We ran RPBE on Cl diffusion along the Σ3 (110) twist grain boundary in bcc Mo (remark: the same calculation in r2SCAN missed its lab check) and found that its migration energy of the Cl–vacancy pair on Mo sites along [1-12] is 1.72 eV, its migration energy of the Cl–vacancy pair on Mo sites along [1-1-1] is 1.44 eV, its migration activation energy Em of interstitial(cy) Cl parallel to [1-12] is 1.16 eV and its migration activation energy Em of interstitial(cy) Cl parallel to [1-1-1] is 1.17 eV.